Computed values

crystal	space group	functional	result
K2Be2AmF8	R-3m	r2SCAN shifted to the HSE06 gap	real part of the refractive index at 589 nm with the electric field perpendicular to c 1.53; RI at 589 nm (along c) 1.52
monoclinic C10H8AuCl2N3O3	C2/c, No. 15	r2SCAN+rVV10 shifted to the HSE06 gap	refractive index at 589 nm in a direction 29° from the a axis 1.57; n (E ∥ b, λ = 589 nm) 2.13; refractive index at 32° from [001] at a wavelength of 589 nm 2.19
Rb2CuFe(CN)6	I4/mmm	r2SCAN shifted to the HSE06 gap	real part of the refractive index at 589 nm with the electric field perpendicular to c 1.72; RI at 589 nm (along c) 1.68
rhombohedral Pu3ScK4S8	R-3m, No. 166	r2SCAN+rVV10 shifted to the HSE06 gap	real part of the refractive index at 589 nm with the electric field perpendicular to c 2.83; RI at 589 nm (along c) 2.21
monoclinic SbOF	P2_1/m, No. 11	r2SCAN+rVV10 shifted to the HSE06 gap	refractive index at 589 nm in a direction 13° from the a axis 1.88; refractive index at 14° from [001] at a wavelength of 589 nm 1.95; n (E ∥ b, λ = 589 nm) 2.14
orthorhombic Ag2NdTlS3	Pnma, No. 62	r2SCAN shifted to the HSE06 gap	a-axis refractive index at 589 nm 2.98; n (E ∥ b, λ = 589 nm) 3.04; RI at 589 nm (along c) 2.96
monoclinic C2H4BrN3	P2_1/c, No. 14	r2SCAN+rVV10 shifted to the HSE06 gap	refractive index at 589 nm in a direction 45° from the a axis 1.62; n (E ∥ b, λ = 589 nm) 1.73; refractive index at 30° from [001] at a wavelength of 589 nm 1.84
monoclinic InNa5S4	P2_1/m, No. 11	r2SCAN shifted to the HSE06 gap	n (E ∥ b, λ = 589 nm) 2.05; RI at 589 nm (along c) 2.06; a-axis refractive index at 589 nm 2.08
triclinic C13H17BrCl2N2OPtS	P-1, No. 2	r2SCAN+rVV10 shifted to the HSE06 gap	refractive index at 15° from [001] at a wavelength of 589 nm 1.76; refractive index at 589 nm in a direction 40° from the a axis 1.86; refractive index n at 34° from [010] (λ = 589 nm) 1.90
monoclinic Sn2MgSe4	C2/m, No. 12	r2SCAN+rVV10 shifted to the HSE06 gap	refractive index at 589 nm in a direction 20° from the a axis 4.06; n (E ∥ b, λ = 589 nm) 3.11; refractive index at 40° from [001] at a wavelength of 589 nm 3.51
triclinic C9H13N5O6	P-1, No. 2	r2SCAN+rVV10 shifted to the HSE06 gap	refractive index at 589 nm in a direction 24° from the a axis 1.54; refractive index n at 20° from [010] (λ = 589 nm) 1.94; refractive index at 33° from [001] at a wavelength of 589 nm 2.29
trigonal ZrCs2As2O6	P-3m1, No. 164	r2SCAN shifted to the HSE06 gap	real part of the refractive index at 589 nm with the electric field perpendicular to c 1.94; RI at 589 nm (along c) 1.84